We ran PET-OMat-S (machine-learned potential) on wurtzite CdSe (+1% biaxial strain in the (10-10) plane, other dimensions held) and found that its energy difference ΔE with respect to the unstrained lattice is 1.859 meV per atom and its mean in-plane stress σ∥ (positive = tensile) is 0.960 GPa. We ran r2SCAN meta-GGA on HgMg3Se3Te (P3m1) (+2.4% biaxial strain in the (11-20) plane, other dimensions held) and found that its energy difference ΔE with respect to the unstrained lattice is 9.976 meV per atom and its mean in-plane stress σ∥ (positive = tensile) is 2.228 GPa. When Cd5STe4 (R3m) (-1.6% uniaxial strain along [1-100]) is calculated with Stillinger-Weber (force field), the energy difference ΔE with respect to the unstrained lattice is 1.547 meV per atom and the tension-positive uniaxial stress is -0.950 GPa. When tetragonal lanthanum nickel antimonide LaNiSb2 (P4/nmm) (-0.5% biaxial strain in the (110) plane) is calculated with SevenNet-0 (machine-learned potential), the energy difference ΔE with respect to the unstrained lattice is 0.385 meV per atom and the mean in-plane stress σ∥ (positive = tensile) is -0.502 GPa. We ran mBEEF on tetragonal MgSc2Pd3 intermetallic (P4/mmm) (+3.6% uniaxial strain along [110]) and found that its energy difference ΔE with respect to the unstrained lattice is 8.845 meV per atom and its tension-positive uniaxial stress is 4.608 GPa. We ran r2SCAN meta-GGA on BaGeO3 (R-3) (+1% biaxial strain in the (11-20) plane) and found that its energy difference ΔE with respect to the unstrained lattice is 1.368 meV per atom and its mean in-plane stress σ∥ (positive = tensile) is 1.529 GPa. When orthorhombic indium sulfide In2S3 (Imm2) (+1% uniaxial strain along [100]) is calculated with SevenNet-l3i5 (machine-learned potential), the energy difference ΔE with respect to the unstrained lattice is 0.448 meV per atom and the tension-positive uniaxial stress is 0.508 GPa. We ran GGA-PBEsol on monoclinic Cd4MgZnSe5Te (Cm) (-1% biaxial strain in the (001) plane) and found that its energy difference ΔE with respect to the unstrained lattice is 1.120 meV per atom and its mean in-plane stress σ∥ (positive = tensile) is -0.650 GPa. When tetragonal magnesium silver tin selenide MgAg2SnSe4 (I-42m) (-0.5% biaxial strain in the (100) plane) is calculated with r2SCAN meta-GGA, the energy difference ΔE with respect to the unstrained lattice is 0.156 meV per atom and the mean in-plane stress σ∥ (positive = tensile) is -0.188 GPa. When rhombohedral cadmium zinc selenide Cd3Zn4Se7 (R3m) (+2% biaxial strain in the (0001) plane) is calculated with r2SCAN meta-GGA, the energy difference ΔE with respect to the unstrained lattice is 6.293 meV per atom and the mean in-plane stress σ∥ (positive = tensile) is 1.948 GPa. When monoclinic Cu2B2S3Se (C2) (+2% biaxial strain in the (001) plane) is calculated with PET-OMat-S (machine-learned potential), the energy difference ΔE with respect to the unstrained lattice is 6.943 meV per atom and the mean in-plane stress σ∥ (positive = tensile) is 3.640 GPa. When monoclinic Ge3O4 (P2_1/c) (-0.75% uniaxial strain along [001]) is calculated with r2SCAN+rVV10, the energy difference ΔE with respect to the unstrained lattice is 0.357 meV per atom and the tension-positive uniaxial stress is -1.137 GPa. We ran PET-OMat-S (machine-learned potential) on monoclinic HfMo2O8 (C2/c) (-1.5% uniaxial strain along [100]) and found that its energy difference ΔE with respect to the unstrained lattice is 0.673 meV per atom and its tension-positive uniaxial stress is -1.067 GPa. When trigonal lanthanum aluminum silicide LaAl2Si2 (P-3m1) (+3% biaxial strain in the (0001) plane) is calculated with PET-MAD-S 1.6 (machine-learned potential), the energy difference ΔE with respect to the unstrained lattice is 14.23 meV per atom and the mean in-plane stress σ∥ (positive = tensile) is 3.281 GPa. When rhombohedral gallium sulfide GaS (R3m) (+3% biaxial strain in the (0001) plane, other dimensions held) is calculated with r2SCAN+D4, the energy difference ΔE with respect to the unstrained lattice is 17.27 meV per atom and the mean in-plane stress σ∥ (positive = tensile) is 4.089 GPa. When tetragonal BaMgZnGa2 intermetallic (I-4m2) (+2% uniaxial strain along [110], other dimensions held) is calculated with MACE-MPA-0 (machine-learned potential), the energy difference ΔE with respect to the unstrained lattice is 1.780 meV per atom and the tension-positive uniaxial stress is 1.135 GPa. We ran BEEF-vdW on Cs2GeCl5I (I4mm) (+0.75% biaxial strain in the (110) plane) and found that its energy difference ΔE with respect to the unstrained lattice is 0.076 meV per atom and its mean in-plane stress σ∥ (positive = tensile) is 0.099 GPa. We ran DFT-LDA on tetragonal titanium tin oxide TiSnO4 (I-4m2) (+4.5% biaxial strain in the (001) plane, other dimensions held) and found that its energy difference ΔE with respect to the unstrained lattice is 58.72 meV per atom and its mean in-plane stress σ∥ (positive = tensile) is 15.32 GPa. We ran GFN1-xTB (tight binding) on hexagonal ordered Si0.5Ge0.5 (P-6m2) (+3.6% shear strain between [0001] and [11-20]) and found that its energy difference ΔE with respect to the unstrained lattice is 2.939 meV per atom and its shear stress σs is 1.127 GPa. We ran r2SCAN meta-GGA on Al4N3P (P-43m) (+2.25% biaxial strain in the (001) plane) and found that its energy difference ΔE with respect to the unstrained lattice is 9.016 meV per atom and its mean in-plane stress σ∥ (positive = tensile) is 5.052 GPa. We ran GGA-PBEsol on rhombohedral In4Al3As2Sb5 (R3m) (+3% uniaxial strain along [0001], other dimensions held) and found that its energy difference ΔE with respect to the unstrained lattice is 7.895 meV per atom and its tension-positive uniaxial stress is 2.721 GPa. When In5GaAl2O12 (P1) (+3% biaxial strain in the (100) plane, other dimensions held) is calculated with PET-OMAD-S (machine-learned potential), the energy difference ΔE with respect to the unstrained lattice is 22.02 meV per atom and the mean in-plane stress σ∥ (positive = tensile) is 9.334 GPa. We ran PET-OMAD-S (machine-learned potential) on alpha-BeO (+1.8% shear strain between [0001] and [1-100]) and found that its energy difference ΔE with respect to the unstrained lattice is 0.872 meV per atom and its shear stress σs is 2.249 GPa. When monoclinic Pb2CdS2Se (Cm) (+2% biaxial strain in the (001) plane) is calculated with mBEEF, the energy difference ΔE with respect to the unstrained lattice is 2.951 meV per atom and the mean in-plane stress σ∥ (positive = tensile) is 0.882 GPa. When triclinic ordered Al0.75Ga0.25O (P1) (-1.2% uniaxial strain along [001]) is calculated with GGA-PBEsol, the energy difference ΔE with respect to the unstrained lattice is 0.867 meV per atom and the tension-positive uniaxial stress is -1.546 GPa. We ran Tersoff (force field) on the gallium arsenide GaAs (+3.6% uniaxial strain along [111]) and found that its energy difference ΔE with respect to the unstrained lattice is 8.969 meV per atom and its tension-positive uniaxial stress is 3.567 GPa. When trigonal magnesium lead tin selenide MgPb3Sn2Se6 (P3m1) (+3.6% shear strain between [11-20] and [1-100]) is calculated with GGA-PBEsol, the energy difference ΔE with respect to the unstrained lattice is 3.085 meV per atom and the shear stress σs is 1.040 GPa. When monoclinic Ga2O3 (+2% biaxial strain in the (001) plane) is calculated with DFT-LDA, the energy difference ΔE with respect to the unstrained lattice is 8.807 meV per atom and the mean in-plane stress σ∥ (positive = tensile) is 6.766 GPa. When monoclinic beryllium magnesium telluride BeMg3Te4 (Cm) (-1.5% uniaxial strain along [010]) is calculated with GGA-PBEsol, the energy difference ΔE with respect to the unstrained lattice is 0.949 meV per atom and the tension-positive uniaxial stress is -0.679 GPa. When cubic perovskite KTaO3 (+3.6% shear strain between [001] and [110]) is calculated with PET-OMat-S (machine-learned potential), the energy difference ΔE with respect to the unstrained lattice is 5.196 meV per atom and the shear stress σs is 3.530 GPa. We ran r2SCAN meta-GGA on tetragonal CuInGeS4 (I-4) (+3% biaxial strain in the (100) plane) and found that its energy difference ΔE with respect to the unstrained lattice is 8.076 meV per atom and its mean in-plane stress σ∥ (positive = tensile) is 1.867 GPa. When triclinic ordered InSe2.5S0.5 (P1) (+2% uniaxial strain along [001], other dimensions held) is calculated with rVV10, the energy difference ΔE with respect to the unstrained lattice is 1.629 meV per atom and the tension-positive uniaxial stress is 0.866 GPa.